Calculated properties

Compound & Case & Functional & Remark & Result \\
\hline
ZrCl4 adsorbed on Si(111), with one H on each top Si atom & coverage 0.87 per nm², intact & RPA@PBEsol//r2SCAN+rVV10 & not checked against measurements & binding energy to the surface (negative if bound) -0.31 eV \\
amorphous In-Ga-Zn-O (In:Ga:Zn = 2:1:2) & O atom (bonded to 1 Ga and 3 Zn; 2.46 Å from the defect) at interstitial H (charge -1; as a hydroxyl; nearest metals Ga at 2.4 Å, Zn at 2.4 Å, Zn at 2.6 Å, Zn at 2.7 Å and Zn at 2.9 Å) & r²SCAN & not checked against measurements; a learned potential made the glass; metals trap two of the electrons, and in HSE06 such forms are almost never as stable as charge +1; includes a lasting rearrangement of the glass; without the cell's charged background, about 0.2 eV higher per unit of positive charge; with the core hole its sign may differ & initial-state O 1s core-level binding energy shift relative to the O average in the defect-free film -0.48 eV; initial-state ΔBE(O 1s) vs. the same atom without the defect -0.68 eV \\
substitutional Cl on Al sites at the RuAl(110)/TaN(0001) interface (WC-type TaN, Ta-terminated) & one solute atom per 1.51 nm², matched at 6:10 surface cells, rotated by 24.7°, TaN strained by 1.6% and -0.5% & r²SCAN & this method missed its lab check; an idealized interface, with no sites tried inside the TaN; its electronic state is unsure; the host has moments that may be an artifact; may not be fully relaxed; the conductor would break within itself first & free-surface minus interface segregation energy per solute atom (Rice-Wang, negative = embrittling), with the solute on the RuAl fracture surface -2.16 eV; segregation-induced change in W_sep per unit area (solute staying on the RuAl fracture surface) -0.23 J/m^2 \\
magnesium- and titanium-codoped wurtzite GaN, with 12.5% and 12.5% of cation sites occupied, respectively & stress-free, one quasi-random Ga36Mg6Ti6N48 cell, single domain & LDA & not checked against measurements & piezoelectric stress constant e33 1.18 C m⁻²; piezoelectric stress constant e31 -0.49 C m⁻²; piezoelectric stress constant e15 -0.26 C m⁻²; clamped-film piezoelectric coefficient e31,f -0.91 C m⁻² \\